Simulation summary

* BiMg₂Rb₂As (Imma): optB88-vdW (remark: doubtful: it includes the strain energy of another functional's geometry) alloy formation enthalpy from the P4/nmm parent compounds RbMgAs and RbMgBi 18.07 meV atom⁻¹